Simulation summary

We ran r2SCAN meta-GGA on Ba$_{2}$MgIr$_{4}$Ge$_{4}$ (space group Cmcm) (r2SCAN structure, axes b < a < c) and found that its product of bulk resistivity and electron mean free path for current along a, with constant mean free path is 25.4 ×10⁻¹⁶ Ω m², its ρλ along the b axis at constant λ is 172 ×10⁻¹⁶ Ω m², its ρλ along the c axis at constant λ is 23.4 ×10⁻¹⁶ Ω m² and its ρλ (constant λ, from direction-averaged σ) is 34.1 ×10⁻¹⁶ Ω m².

When La$_{3}$ZrSb$_{5}$ (space group P6$_{3}$/mcm) (r2SCAN structure) is calculated with r2SCAN+SOC (remark: without dispersion, so weakly bound layers or chains may lie too far apart), the product of bulk resistivity and electron mean free path for current along a, with constant mean free path is 85.4 ×10⁻¹⁶ Ω m², the ρλ along the c axis at constant λ is 20.2 ×10⁻¹⁶ Ω m² and the ρλ (constant λ, from direction-averaged σ) is 41.2 ×10⁻¹⁶ Ω m².